r2SCAN predicts that MgTiPtZn intermetallic (F4̄3m, no. 216) has a bulk modulus of 133 GPa.
r2SCAN predicts that SrY3S4 (Cmmm) has a bulk modulus of 86 GPa.